First-principles data

Task: estimate the r2SCAN with HSE06 band edges result for a carbon substitutional on oxygen in Cu₂O (Pn-3m) (chemical potentials referenced to the elemental phases) (remark: not checked against measurements).
Answer: formation energy with Fermi level in mid gap 4.79 eV and most stable charge with Fermi level in mid gap 0.00 e

Q: What does rev-vdW-DF2 with HSE06 band edges give for a silver substitutional on tungsten in 2H-WSe₂ (chemical potentials referenced to the elemental phases) (remark: a lower state may be missing; not checked against measurements)?
A: The formation energy with Fermi level in mid gap is 5.04 eV and the most stable charge with Fermi level in mid gap is -1 e.

Q: What does r2SCAN with HSE06 band edges give for a silicon substitutional on tantalum in B-Ta₂O₅ (chemical potentials referenced to the elemental phases) (remark: not checked against measurements)?
A: The formation energy with Fermi level in mid gap is 3.32 eV and the most stable charge with Fermi level in mid gap is -1 e.

Q: What does HSE06 give for C on N's site in α-Si3N4 (P31c) (on the 2a site with 3 Si neighbours at a mean 1.73 Å, with the pure elements as reservoirs) (remark: not checked against measurements)?
A: The formation energy with Fermi level in mid gap is 2.90 eV, the most stable charge with Fermi level in mid gap is -1 e, the formation energy with Fermi level at valence band top (charge +1) is 1.96 eV, the formation energy with Fermi level at valence band top (charge 0) is 3.43 eV and the formation energy with Fermi level at valence band top (charge -1) is 5.97 eV.

Task: estimate the r2SCAN+rVV10 with HSE06 band edges result for F on Se's site in wurtzite CdSe (P63mc) (with the pure elements as reservoirs) (remark: not checked against measurements).
Answer: formation energy with Fermi level in mid gap -1.66 eV and most stable charge with Fermi level in mid gap 1 e

Task: estimate the rev-vdW-DF2 with HSE06 band edges result for Mg on Hf's site in HfZrO4 (P-1) (an ordered alloy, with the pure elements as reservoirs) (remark: not checked against measurements).
Answer: formation energy with Fermi level in mid gap 4.18 eV and most stable charge with Fermi level in mid gap -2 e

Q: What does HSE06 give for a magnesium substitutional on gallium in GaAs (chemical potentials referenced to the elemental phases) (remark: not checked against measurements)?
A: The formation energy with Fermi level in mid gap is 0.17 eV, the most stable charge with Fermi level in mid gap is -1 e and the formation energy with Fermi level at valence band top (charge -1) is 0.85 eV.

Task: estimate the HSE06 result for an interstitial silicon atom in C-type Y₂O₃ (chemical potentials referenced to the elemental phases) (remark: a lower state may be missing; not checked against measurements).
Answer: formation energy with Fermi level in mid gap 0.31 eV, most stable charge with Fermi level in mid gap 4 e, formation energy with Fermi level at valence band top (charge +4) -10.99 eV, formation energy with Fermi level at valence band top (charge +2) -3.86 eV, formation energy with Fermi level at valence band top (charge 0) 4.56 eV and formation energy with Fermi level at valence band top (charge -2) 14.31 eV

Task: estimate the rev-vdW-DF2 with HSE06 band edges result for a gadolinium substitutional on aluminum in ordered In₀.₁₂₅Al₀.₈₇₅N (Cm) (ordered alloy, Wyckoff position 2a, coordinated by 4 N at an average distance of 1.91 Å, chemical potentials referenced to the elemental phases) (remark: not converged with the cell's size; the guest's 4f shell is frozen; not checked against measurements).
Answer: formation energy with Fermi level in mid gap 1.50 eV and most stable charge with Fermi level in mid gap 0.00 e

Q: What does rev-vdW-DF2 with HSE06 band edges give for a phosphorus substitutional on selenium in As₂Se₃ (C2/m) (4i Wyckoff site, 3 As neighbours, mean distance 2.64 Å, chemical potentials set to the elemental phases) (remark: not checked against measurements)?
A: The formation energy with Fermi level in mid gap is 0.87 eV and the most stable charge with Fermi level in mid gap is -1 e.

Task: estimate the r2SCAN with HSE06 band edges result for an arsenic substitutional on phosphorus in zincblende BP (F-43m) (chemical potentials referenced to the elemental phases) (remark: not checked against measurements).
Answer: formation energy with Fermi level in mid gap 0.87 eV and most stable charge with Fermi level in mid gap 0.00 e

Q: What does HSE06 give for an iridium substitutional on aluminum in AlAs (chemical potentials referenced to the elemental phases) (remark: a hybrid suits this metal reservoir poorly; not checked against measurements)?
A: The formation energy with Fermi level in mid gap is 2.71 eV, the most stable charge with Fermi level in mid gap is 0.00 e, the formation energy with Fermi level at valence band top (charge +2) is 1.97 eV, the formation energy with Fermi level at valence band top (charge +1) is 2.03 eV, the formation energy with Fermi level at valence band top (charge 0) is 2.71 eV and the formation energy with Fermi level at valence band top (charge -1) is 4.24 eV.

Task: estimate the HSE06 result for Ag on In's site in bixbyite In2O3 (Ia-3) (on the 24d site with 6 O neighbours at a mean 2.19 Å, with the pure elements as reservoirs) (remark: not checked against measurements).
Answer: formation energy with Fermi level in mid gap 5.29 eV, most stable charge with Fermi level in mid gap 0.00 e, formation energy with Fermi level at valence band top (charge +2) 4.42 eV, formation energy with Fermi level at valence band top (charge +1) 4.56 eV, formation energy with Fermi level at valence band top (charge 0) 5.29 eV and formation energy with Fermi level at valence band top (charge -1) 7.21 eV

Task: estimate the r2SCAN+rVV10 with HSE06 band edges result for a platinum substitutional on cadmium in CdTe (chemical potentials referenced to the elemental phases) (remark: not checked against measurements).
Answer: formation energy with Fermi level in mid gap 2.30 eV and most stable charge with Fermi level in mid gap 0.00 e

Task: estimate the r2SCAN with HSE06 band edges result for a nitrogen substitutional on phosphorus in GaP (chemical potentials referenced to the elemental phases) (remark: not checked against measurements).
Answer: formation energy with Fermi level in mid gap 1.16 eV and most stable charge with Fermi level in mid gap 0.00 e

Task: estimate the rev-vdW-DF2 with HSE06 band edges result for an interstitial gold atom in quartz (SiO₂) (P3₂21) (chemical potentials referenced to the elemental phases) (remark: a lower state may be missing; not checked against measurements).
Answer: formation energy with Fermi level in mid gap 4.00 eV and most stable charge with Fermi level in mid gap 1 e

Q: What does r2SCAN with HSE06 band edges give for a carbon substitutional on gallium in corundum-type Ga₂O₃ (chemical potentials referenced to the elemental phases) (remark: not checked against measurements)?
A: The formation energy with Fermi level in mid gap is 3.72 eV and the most stable charge with Fermi level in mid gap is 1 e.

Q: What does r2SCAN with HSE06 band edges give for a selenium substitutional on silicon in FeSi-type RuSi (P2₁3) (chemical potentials referenced to the elemental phases) (remark: an unsure finite-size correction; not checked against measurements)?
A: The formation energy with Fermi level in mid gap is 2.59 eV and the most stable charge with Fermi level in mid gap is 2 e.

Task: estimate the HSE06 result for an interstitial zinc atom in alpha-SnO (P4/nmm) (chemical potentials referenced to the elemental phases) (remark: an unsure finite-size correction; a lower state may be missing; not checked against measurements).
Answer: formation energy with Fermi level in mid gap 2.52 eV, most stable charge with Fermi level in mid gap 2 e and formation energy with Fermi level at valence band top (charge +2) 2.18 eV

Task: estimate the r2SCAN with HSE06 band edges result for Ag on Sn's site in Zn2SnO4 (P4122) (with the pure elements as reservoirs) (remark: not checked against measurements).
Answer: formation energy with Fermi level in mid gap 6.38 eV and most stable charge with Fermi level in mid gap 0.00 e

Task: estimate the HSE06 result for interstitial Co in monoclinic HfO2 (P21/c) (with the pure elements as reservoirs) (remark: a lower state may be missing; a hybrid suits this metal reservoir poorly; not checked against measurements).
Answer: formation energy with Fermi level in mid gap 1.61 eV, most stable charge with Fermi level in mid gap 2 e, formation energy with Fermi level at valence band top (charge +3) -5.10 eV, formation energy with Fermi level at valence band top (charge +2) -4.08 eV, formation energy with Fermi level at valence band top (charge +1) -1.08 eV and formation energy with Fermi level at valence band top (charge 0) 3.56 eV

Q: What does rev-vdW-DF2 with HSE06 band edges give for an interstitial magnesium atom in ceria (CeO₂) (chemical potentials referenced to the elemental phases) (remark: a lower state may be missing; not checked against measurements)?
A: The formation energy with Fermi level in mid gap is -1.36 eV and the most stable charge with Fermi level in mid gap is 2 e.

Q: What does rev-vdW-DF2 with HSE06 band edges give for a cobalt substitutional on silicon in sinoite (Si₂ON₂) (chemical potentials referenced to the elemental phases) (remark: not checked against measurements)?
A: The formation energy with Fermi level in mid gap is 5.26 eV and the most stable charge with Fermi level in mid gap is -1 e.

Q: What does rev-vdW-DF2 with HSE06 band edges give for an yttrium substitutional on beryllium in wurtzite BeO (chemical potentials referenced to the elemental phases) (remark: not checked against measurements)?
A: The formation energy with Fermi level in mid gap is 3.95 eV and the most stable charge with Fermi level in mid gap is 1 e.